Simulation summary

lone Cs adatom on a suspended 1H-MoS2 sheet, one layer thick, with a 21.8° tilt boundary of pentagons and heptagons with S-S bonds by RPBE on r2SCAN+rVV10 geometries (remark: the same calculation in r2SCAN+rVV10 missed its lab check) -> adsorption energy at the most stable site, relative to the isolated atom (positive = bound) 2.49 eV, transition-state energy for penetration relative to the free atom 7.77 eV, ΔE_min (ref. adatom on pristine sheet) -1.11 eV, transition-state energy of through-layer migration, adatom on the pristine layer as reference 9.15 eV
α-cristobalite SiO2(101) with a single-silanol surface concentration of 4.9 × 10¹⁴ cm⁻², reaction O-AlMeCl* + H2O2 → O-AlCl(OOH)* + CH4 (co-reactant's ligand exchange; following O-H* + AlMe2Cl → O-AlMeCl* + CH4; the grafted Al is bonded to one O and one OH of the surface), periodic cell with a 1.63 nm² cross section by transition-state theory on rev-vdW-DF2//r2SCAN+rVV10 (remark: r2SCAN+rVV10 missed its lab check on barriers) -> log10 of the pseudo-first-order rate constant (s⁻¹) for reaction of a free site with the gas at 1 Torr and 100 °C -0.9, log10 of the pseudo-first-order rate constant (s⁻¹) for reaction of a free site with the gas at 1 Torr and 200 °C -0.6, log10 of the pseudo-first-order rate constant (s⁻¹) for reaction of a free site with the gas at 1 Torr and 300 °C -0.4, log10 of the pseudo-first-order rate constant (s⁻¹) for reaction of a free site with the gas at 1 Torr and 400 °C -0.2, log_10 k(100 °C) for barrier crossing by the adsorbed reactant (k in s⁻¹) 0.1, log_10 k(200 °C) for barrier crossing by the adsorbed reactant (k in s⁻¹) 2.6
gaseous NbCl4(OSiMe3)⁻, doublet, anion of: tetrachloro(trimethylsiloxo)niobium by ωB97X-D3(BJ) -> Hirshfeld charge of the niobium atom 0.64 e, least positive chlorine partial atomic charge (Hirshfeld) -0.38 e, highest Hirshfeld charge on any Cl atom -0.31 e, Hirshfeld q(OSiMe3) -0.28 e, Hirshfeld spin population on the Nb atom 0.81, minimum Cl atomic spin population (Hirshfeld) 0.05
amorphous phase of TeO2, reaction Te-O + H2O → Te-OH + H-O of one molecule with one Te-O bond, TS structure for a 2.02 Å scissile bond chosen as representative, where the attacked tellurium has 4 O ligands and the leaving oxygen binds 2 Te at 119° to the bond by r2SCAN+rVV10 (remark: a learned potential made the glass; the attacked bond doesn't fully break) -> imag. freq. (rest of host fixed) 714 cm-1, distance between the attacked Te and the leaving O 2.18 Å, interatomic distance from the attacked Te center to the O of the reacting molecule 2.20 Å, distance between the O of the molecule and the transferred H 1.28 Å, distance between the leaving O and the transferred H 1.14 Å
gaseous thd, name: the neutral radical of the 2,2,6,6-tetramethyl-3,5-heptanedionato ligand by G0W0@ωB97X-D3(BJ)//ωB97X-D3(BJ) (remark: not checked against measurements) -> ionisation energy of occupied level 19, counted from the highest, degenerate levels grouped 15.6 eV, ionisation energy of occupied level 20, counted from the highest, degenerate levels grouped 16.3 eV, ionisation energy of occupied level 21, counted from the highest, degenerate levels grouped 16.7 eV, ionisation energy of occupied level 22, counted from the highest, degenerate levels grouped 17.1 eV, ionisation energy of occupied level 23, counted from the highest, degenerate levels grouped 18.1 eV, ionisation energy of occupied level 24, counted from the highest, degenerate levels grouped 19.8 eV
4H-SiC, pair made of the O interstitial and C-site Cl, 4H polytype, +3 charge state, C site with 4 Si neighbors at 1.88–1.90 Å by r2SCAN -> Bader charge on a single C atom at 2.8 Å from the defect centre -2.70 e, Bader charge on a single Si atom at 2.9 Å from the defect centre 2.76 e, Bader charge on a single Si atom at 3.1 Å from the defect centre 2.73 e, Bader charge on a single C atom at 3.1 Å from the defect centre -2.72 e, Bader charge on a single C atom at 3.2 Å from the defect centre -2.72 e, Bader charge on a single Si atom at 3.4 Å from the defect centre 2.72 e
GaAlSb2 [P-4m2], Ga-site Cr, alloy with an ordered atomic arrangement by DD-RSH-CAM -> shortest Cr–Sb bond length, q = 0 2.69 Å, off-center displacement of Cr (charge state 0) 0.09 Å, shortest Cr–Sb bond length, q = -1 2.70 Å, off-center displacement of Cr (charge state -1) 0.03 Å
β-Ga2O3 [C2/m], pair made of Ga-site Si and Ga-site Be, lowest-energy configuration for each charge state by r2SCAN (remark: not checked against measurements) -> ΔV_rel (q = +1, EF = EV) -11.7 Å3, Ω_rel for q = +1 with EF at the conduction-band minimum -4.5 Å3
thermal atomic layer deposition of Ir on Ir(100) from Ir(CH2CHCH2)(CO)3 and H2O, with Ir(CH2CHCH2)(CO)3 dosed first, doses: 10 Pa for 2 s then 100 Pa for 10 s, with 5 s purges by a mean-field microkinetic model on RPBE//rev-vdW-DF2 (worse than guessing on published processes) (remark: this model missed its lab check; the precursor already loosens a ligand as it lands; the model has no sink for the precursor's carbon, so any that stays limits growth; self-limited growth, with solid C favoured) -> net number of Ir atoms deposited per unit area per cycle at 200 °C 0.55 atoms/nm²
amorphous SnO2, one Ar atom, at one cell's bottleneck, in a ring of 5 Sn and 5 O atoms, centred 1.1 Å from the nearest atom of the undisturbed glass, closest contact Ar to O 2.54 Å by rev-vdW-DF2 on r2SCAN+rVV10 geometries (remark: not checked against measurements; a learned potential made the glass; bonds of the glass change; a lower path may be missing) -> gas permeation barrier, taken as the maximum insertion energy along the easiest path through the glass with respect to the free gas 4.70 eV, bottleneck energy of the easiest diffusion path through the glass, relative to the most stable site 2.54 eV
zinc-blende GaP, Ga-site Re, net magnetization 0 μB (q = 0), 1 μB (q = -1) by HISS + one-dimensional multiphonon theory with HSE06 coupling (remark: from an extrapolated curve; such values missed their lab check badly, and real capture can be far faster) -> direct multiphonon-emission cross section for conduction-band electron capture at room temperature, q = 0 1.2e-16 cm²
zircon-type ZrSiO4, pair made of O-site N and O-site N, lowest-energy configuration for each charge state by HSE06 (remark: the pair may not be bound; its two charges lie on unlike sites or axes; not checked against measurements) -> transition level ε(0/2-) measured from the VBM 3.39 eV, d(ET − EV)/dp, 0/-2 level 18 meV/GPa, pressure coefficient of EC − ε(0/-2) 9 meV/GPa
In-Ga-Zn oxide (amorphous, 1:3:2 metal atomic ratio), O atom (bonded to 2 Ga and 1 Zn; 2.78 Å from the defect) at an O vacancy holding two H (charge +2; as one H on metal and a hydroxyl; the missing O was bonded to 1 Ga and 3 Zn; nearest metals Zn at 1.8 Å, Zn at 1.9 Å, Ga at 2.2 Å, Zn at 2.9 Å and Ga at 3.3 Å) by r2SCAN (remark: such values missed their lab check; a learned potential made the glass) -> ¹⁷O NMR quadrupolar coupling parameter C_Q 6.09 MHz, asymmetry parameter η of the electric field gradient tensor 0.40
amorphous phase of WO3, reaction W-O + HF → W-F + H-O of one molecule with one W-O bond, at one typical W–O bond of length 1.69 Å, with 6 O on the attacked W and 1 W on the leaving O by transition-state theory on r2SCAN+rVV10 (remark: not checked against measurements; a learned potential made the glass; its cells are open ones, with large voids; the attacked bond doesn't fully break; no tunnelling or back reaction) -> log10 prefactor (s⁻¹, incl. ZPE term, 25 °C) 13.1, log10 prefactor (s⁻¹, incl. ZPE term, 400 °C) 12.2, log10 prefactor (s⁻¹, incl. ZPE term, 900 °C) 11.9
surface reaction CCHCHC_ads → CHCHC_ads + C_ads over Rh(100) by r2SCAN+rVV10//rev-vdW-DF2 (remark: not checked against measurements) -> reaction energy E_rxn, non-interacting separate adsorbates -0.02 eV
ZB GaAs, pair made of a missing Ga atom and Ga-site Si, charge -1, spin 1/2, about C1 symmetry, nucleus: As with 3 Ga at 2.45 Å, with the most spin by DD-PBE0 on HSE06 geometries (remark: rough, as it's sensitive to the k-mesh) -> ⁷⁵As NQCC 54.4 MHz
β-Si3N4 [P63/m], Si on N's site next to Si on N's site, charge -1, spin 1/2, on the N site with 3 Si at a mean 1.73 Å and the N site with 3 Si at a mean 1.73 Å, about C1 symmetry, nucleus: Si with 4 N at 1.73 to 1.74 Å, 5.29 Å from the atom with the most spin by DD-PBE0 on HSE06 geometries (remark: this charge is never the stable one; the isotropic part lacks core polarization) -> ²⁹Si Fermi contact term -32.0 MHz, ²⁹Si anisotropic hyperfine parameter b (with A∥ = a + 2b) -1.72 MHz
the gas-phase protolysis RuH2F3 + H2 → RuH3F2 + HF by ωB97X-D3(BJ) (remark: a species has a lower, rearranged form; a species is a high-lying doublet, not what would really form) -> length of the first reactant's ruthenium–fluorine bond undergoing reaction 1.80 Å, Ru-F Mayer BO (reacting bond, reactant 1) 0.85, q_Hirshfeld(Ru) in the first reactant 0.71 e
cation fragmentation rearranged NiPr2⁺ → CH3CHNCH(CH3)2⁺ + CH3 in vacuo, parent molecule: diisopropylaminyl radical by ωB97M-V//ωB97X-D3(BJ) (remark: not checked against measurements) -> dissociation energy at 0 K 4.66 eV
post-reaction complex of the gas-phase ligand exchange ScBr3 + Al(N(CH3)2)3 → Sc(N(CH3)2)Br2 + Al(N(CH3)2)2Br, singlet state by PW6B95-D3(BJ)//ωB97X-D3(BJ) (remark: not checked against measurements) -> 298 K enthalpy referenced to the isolated reactants -253.0 kJ/mol
WSe2 multilayer of 6 layers in the AbA BcB CaC BcB CaC AbA stacking order, site letters run upward through the stack, cations lowercase and anions uppercase by HSE06 on r2SCAN+rVV10 geometries (remark: not checked against measurements) -> contribution of layer 6 from the bottom to the valence band maximum 7 %, CBM at 0.56 of Γ→K vs. vacuum (top surface) -3.679 eV, fraction of the CBM probability density in layer 1 from the bottom 12 %, fraction of the CBM probability density in layer 2 from the bottom 23 %, fraction of the CBM probability density in layer 3 from the bottom 25 %, fraction of the CBM probability density in layer 4 from the bottom 26 %
amorphous phase of Y2O3, one He atom, at one cell's bottleneck, in a ring of 3 Y and 3 O atoms, centred 1.93 Å from the nearest atom of the undisturbed glass, closest contact He to O 2.12 Å by r2SCAN+rVV10 (remark: not checked against measurements; a learned potential made the glass) -> gas permeation barrier, taken as the maximum insertion energy along the easiest path through the glass with respect to the free gas 1.40 eV, bottleneck energy of the easiest diffusion path through the glass, relative to the most stable site 1.13 eV, ZPE correction to the permeation barrier 0.09 eV
wurtzite BeO, pair made of the H interstitial and Be-site Li, charge 0, atom: Li with 1 H at 1.68 Å, 4 O at 1.73 to 1.87 Å and 3 Be at 2.16 to 2.19 Å, part of the defect by PBEsol ΔSCF on r2SCAN geometries (remark: such values missed their lab check, which had only other elements) -> Li 1s binding energy minus that of lithium substituting for beryllium in charge state -1 1.25 eV
InGaZnO4 (amorphous), O atom (bonded to 1 In, 1 Ga and 2 Zn; 2.47 Å from the defect) at an O vacancy holding one H (charge -1; as H on metal; the missing O was bonded to 1 Ga and 3 Zn; nearest metals Zn at 1.6 Å, Zn at 1.8 Å, Ga at 1.9 Å, Zn at 2.0 Å and In at 3.4 Å) by r2SCAN (remark: not checked against measurements; a learned potential made the glass; metals trap two of the electrons, and in HSE06 such forms are almost never as stable as charge +1; without the cell's charged background, about 0.2 eV higher per unit of positive charge; with the core hole its sign may differ) -> O 1s BE shift (initial state only) vs. mean O BE of the defect-free film 0.60 eV, ΔEB(O 1s, initial state) with respect to the same site in the defect-free cell -0.11 eV